Computed values

| Formula | Space group | Case | Method | Result | measured |
|---|---|---|---|---|---|
| MgC₂O₄ | P2₁/c | - | GGA-PBE | density 2.47 g/cm³; energy above competing phases 85 meV/atom; cohesive energy 5.90 eV/atom | - |
| Li₃NdSb₂ | P-3m1 | - | r2SCAN+rVV10 | density 5.09 g/cm³; energy above competing phases -25 meV/atom; states at Fermi level 0.02 per eV per atom | - |
| Cu₃PS₄ | Pmn2₁ | - | r²SCAN | density 4.24 g/cm³; energy above competing phases -65 meV/atom; cohesive energy 3.73 eV/atom | - |
| Li₃DyS₃ | P-31m | - | r²SCAN | density 3.48 g/cm³; energy above competing phases 41 meV/atom | - |
| Cu3Si2Te2O13 | P2/m | - | r2SCAN+D4 | density 3.57 g/cm³; energy above competing phases 84 meV/atom | - |
| Ag₃V₂F₁₄ | C2/m | - | r2SCAN+U | density 3.08 g/cm³; energy above competing phases 66 meV/atom; states at Fermi level 0.04 per eV per atom | - |
| K2CrO4 | P-3m1 | - | r²SCAN | density 2.65 g/cm³; energy above competing phases 33 meV/atom; cohesive energy 4.48 eV/atom | K2CrO4 (Pnma): density = 2730 kg/m³ (298 K) |
| Sr₆Mn₃O₁₁ | Immm | - | r2SCAN+U | density 5.26 g/cm³; energy above competing phases -16 meV/atom | - |
| CaFeVO₅ | P-1 | - | r2SCAN+U | density 3.84 g/cm³; energy above competing phases 31 meV/atom | - |
| stannite Cu₂CoGeS₄ | - | - | r²SCAN | density 4.43 g/cm³; energy above competing phases -6 meV/atom; cohesive energy 3.98 eV/atom | density = 4.36 g/cm³ (tetragonal, from X-ray lattice parameters) |
| ZrTi₅Sb₂ | P-4m2 | - | GGA-PBE | density 6.42 g/cm³; energy above competing phases 64 meV/atom; cohesive energy 5.11 eV/atom; states at Fermi level 1.76 per eV per atom | - |
| ZnTe | - | - | r2SCAN+rVV10 | density 5.70 g/cm³; cohesive energy 2.63 eV/atom | density = 5.6 g/cm³ (zincblende, 300 K), cohesive energy = 2.31 eV per atom (Born-Haber cycle) |
| NaZr₂AsTe₂ | R-3m | - | r2SCAN+rVV10 | density 5.95 g/cm³; energy above competing phases -46 meV/atom; cohesive energy 4.77 eV/atom; states at Fermi level 0.30 per eV per atom | - |
| ZrNCl | R-3m | - | r²SCAN | density 4.32 g/cm³; energy above competing phases -193 meV/atom; cohesive energy 6.05 eV/atom | - |
| NaBiW2O8 | I-4 | - | r²SCAN | density 7.61 g/cm³; energy above competing phases -11 meV/atom; cohesive energy 5.66 eV/atom | - |
| Lu₃SeSF₅ | R3m | - | r2SCAN+rVV10 | density 7.22 g/cm³; energy above competing phases 59 meV/atom; cohesive energy 6.05 eV/atom | - |
| LiYCu₂As₂ | P-3m1 | - | r²SCAN | density 6.29 g/cm³; cohesive energy 4.02 eV/atom; states at Fermi level 0.05 per eV per atom | - |
| Cs₂NiO₃ | Cmcm | - | r²SCAN | density 4.65 g/cm³; energy above competing phases 60 meV/atom; cohesive energy 3.64 eV/atom | - |
| ScAgSn | F-43m | no spin | r²SCAN | density 6.63 g/cm³; cohesive energy 3.86 eV/atom; states at Fermi level 0.124 per eV per atom | - |
| RaNi₂Sb₂ | C2/m | - | r2SCAN+rVV10 | density 8.11 g/cm³; energy above competing phases 12 meV/atom; cohesive energy 3.96 eV/atom; states at Fermi level 0.70 per eV per atom | - |
| Ba₈Co₈O₂₃ | Amm2 | - | r²SCAN | density 6.08 g/cm³; energy above competing phases 28 meV/atom; cohesive energy 5.10 eV/atom; states at Fermi level 0.19 per eV per atom | - |
| clinopyroxene NaInGe₂O₆ | - | - | r²SCAN | density 5.01 g/cm³; energy above competing phases -18 meV/atom; cohesive energy 4.74 eV/atom | - |
| CaNiSi2 | Cmcm | - | GGA-PBE | density 3.76 g/cm³; cohesive energy 4.50 eV/atom; states at Fermi level 0.32 per eV per atom | - |
| BaFe₄S₅ | C2/m | - | r²SCAN | density 3.70 g/cm³; cohesive energy 4.46 eV/atom | - |
| Pb2CuReO6 | P-1 | - | r²SCAN | density 7.19 g/cm³; energy above competing phases 7 meV/atom; cohesive energy 4.82 eV/atom | - |
| Co2GaAl4 | Cmcm | - | r²SCAN | density 5.20 g/cm³; energy above competing phases 23 meV/atom; cohesive energy 4.16 eV/atom | - |
| LiAuI₂ | P3₂21 | - | r2SCAN+rVV10 | density 5.92 g/cm³; energy above competing phases 42 meV/atom; cohesive energy 2.75 eV/atom | - |
| Mn₂FeBr₃Cl₃ | Pmn2₁ | - | r2SCAN+U | density 3.88 g/cm³; energy above competing phases 45 meV/atom | - |
| LiHSO4 | P21 | - | GGA-PBE | density 1.82 g/cm³; energy above competing phases 11 meV/atom; cohesive energy 4.30 eV/atom | LiHSO4 (P21/c): density = 2.123 g/cm³ (286 K) |
| PbRuO(BO₃) | Pnma | - | r²SCAN | density 7.16 g/cm³; energy above competing phases 65 meV/atom; cohesive energy 5.45 eV/atom | - |
| Hf₃Ni₃Sb₄ | I-43d | - | r2SCAN+rVV10 | density 10.88 g/cm³; energy above competing phases 26 meV/atom; cohesive energy 5.23 eV/atom | - |
| FeB | I4₁/amd | - | DFT-LDA | density 7.32 g/cm³; states at Fermi level 0.86 per eV per atom | FeB (Pnma): density = 6.75 g/cm³ |